A recoiling Si atom in Si2N2O (sinoite structure, axes c < b < a, bonded to 3 N and 1 O, 200-atom cell at 0 K, kicked along [0.4 -1 0.14], 32° from pointing at a bonded neighbour, on a line that passes 0.5 Å from the Si atom 3.0 Å ahead, one trajectory after a recoil of 56.3 eV) was studied in r2SCAN molecular dynamics, where its number of surviving N vacancies equals 0.00, its number of surviving O vacancies equals 0.00, its number of surviving Si vacancies equals 0.00, its final count of defect atoms (interstitials + shifted atoms + antisites) equals 3, its N_repl (same-species replacements) equals 0.00 and its final distance of the primary recoil atom from its original lattice site equals 1.2 Å. Within r2SCAN+rVV10, the band of the umbrella of CH3 bonded to Si (2 modes per cell) at the reacting site after the step O-H* + SiMe3(NEt2) → O-SiMe2(NEt2)* + CH4 on OH-terminated amorphous SiO2 (4.1 OH nm⁻²) (1.5 nm² supercell) (remark: such values missed their lab check in r2SCAN+rVV10; one small patch, and a learned potential made the glass; the product may have lower forms) is found to have a ν̃_harm of the band's lowest-wavenumber component of 1274 cm-1, a highest harmonic normal-mode frequency within the band of 1280 cm-1, an ω_harm for an E-field along the surface normal of 1280 cm-1 and a harmonic frequency for in-plane polarization of 1275 cm-1. Sb on N's site in ZrN in Fm-3m (rich limits set by the pure elements or spontaneous vacancies, ignoring other compounds) was studied in PBEsol on r2SCAN geometries (remark: not checked against measurements), where its dissolution energy of Sb from bulk Sb (Zr-rich) equals 6.05 eV and its dissolution energy of Sb from bulk Sb (N-rich) equals 9.02 eV. a CuInP2S6-type monolayer of CuLaP2Se6 (lowest form kept from a search in a 2×1 cell, on the polar form's lattice, space group P21) was studied in r2SCAN+rVV10 (remark: not checked against measurements; only roughly relaxed, and may have returned to the polar or another known form), where its total energy referenced to the polar configuration equals -193.00 meV per 10-atom cell, its magnitude of the electrostatic potential drop across it equals 0.00 V and its thickness between the outermost atomic planes equals 4.83 Å. Within BEEF-vdW on rev-vdW-DF2 geometries, an ordered monolayer of the carboxylic acid C5H10O2 (R-COOH → RCOO* + H*, R = butyl, H* on a surface anion) on bare wurtzite ZnO(10-10) (3-molecule cell, 4.47 molecules/nm²) (remark: not checked against measurements) is found to have a monolayer formation energy per molecule from the uncoated substrate and the vapor (negative values favorable) of -2.00 eV. O diffusion along the coincidence interface between Rh (111) and the (0001) face of β-Si3N4 (coincidence-site match of 25:3 surface cells, θ = 30°, Si3N4 strain 2%, 2%) was studied in PBEsol (remark: the same calculation in r2SCAN missed its lab check; an idealized interface; metastable, as the host can rebuild around the defect), where its Em(O_i) along [-101] equals 1.40 eV and its Em(O_i) along [1-21] equals 1.40 eV. Within r2SCAN+rVV10, a ferroelectric o-phase (Pca21) HfO2 (001) layer between two grounded Cr (110) contacts (8-cation-layer film, bcc-Cr strained to the film lattice, abrupt monodomain model, polarization referenced to the cubic fluorite phase) (remark: the same calculation in HSE06 missed its lab check; the electrode is strained by up to 5.4%; sensitive to spin) is found to have an electron SBH at the interface on the tail side of the polarization vector of 1.68 eV, an electron barrier Φe at the interface with positive bound polarization charge of 1.82 eV, a hole barrier Φh at the interface with negative bound polarization charge of 3.29 eV and a depth of the valence-band maximum below the electrode Fermi level (P toward the interface) of 3.15 eV. Within rev-vdW-DF2, COOH on the (321) surface of molybdenum precovered with 3.0 (CH3)3CN species per nm² (1.67 nm² surface supercell) (remark: the layer rearranges into a lower form than its reference; the search may have missed a lower arrangement of the layer) is found to have a smallest bond length between O of the adsorbate and Mo of the surface of 2.18 Å, a smallest bond length between C of the adsorbate and Mo of the surface of 2.11 Å, a largest O-C bond length inside the adsorbate of 1.46 Å and an oxygen–hydrogen bond length in the adsorbate of 0.98 Å. Within PBEsol ΔSCF on r2SCAN geometries, C on As's site next to Si on Ga's site in zinc-blende GaAs in F-43m (charge 0, atom: C with 1 Si at 1.90 Å and 3 Ga at 2.10 Å, part of the defect) (remark: such values missed their lab check; one k-point can split like atoms by about 0.3 eV) is found to have a C 1s XPS chemical shift vs. C on the As site (q = -1) of 0.55 eV. An O atom (bonded to 1 Ga and 2 Zn; 2.99 Å from the defect) at interstitial H (charge -1; as a hydroxyl; nearest metals Ga at 2.3 Å, Zn at 2.4 Å, Zn at 2.6 Å, Zn at 2.7 Å and Zn at 2.9 Å) in amorphous ternary oxide containing gallium and zinc in a mole ratio of 1 to 1 was studied in r2SCAN (remark: not checked against measurements; a learned potential made the glass; metals trap two of the electrons; without the cell's charged background, about 0.2 eV higher per unit of positive charge; with the core hole its sign may differ), where its initial-state oxygen 1s core-electron binding energy minus its mean value in the film without defects equals -0.44 eV and its change in the atom's initial-state O 1s binding energy on introducing the defect equals -0.17 eV. the reaction in which aqueous acid, as H3O⁺, hydrolyzes the Nb–N bond of a NbO(OH)2-NHNbO(OH)2 cluster mimicking an oxidized niobium nitride surface (hydrolytic pathway, 1 M etchant, 3 added explicit waters) was studied in ωB97M-V/SMD//B3LYP-D4 (remark: this method missed its lab check; includes the metal's uptake of water; the metal may hold too few waters; forms with a further bridge, which can be much lower, were left out), where its Gibbs free energy of association of the separated reactants into the reactant complex at 25 °C equals -79.8 kJ mol⁻¹, its free energy change from the separate reactants to the Nb-N bond-breaking transition state at 25 °C equals -55.4 kJ mol⁻¹ and its ΔGPC relative to isolated reactants (T = 25 °C) equals -128.2 kJ mol⁻¹. A Cl_P center in ZB indium(III) phosphide (charge state 0, off-center Cl resembling a vacancy-interstitial pair, defect density 1e20 cm⁻³, RTA at 300 K) was studied in r2SCAN + T-matrix and Boltzmann transport (remark: this method missed its lab check; rough, as an atom is too loosely held to be harmonic), where its phonon frequency at 50% thermal conductivity accumulation equals 0.75 THz and its Λph at 50% cumulative κph equals 390 nm.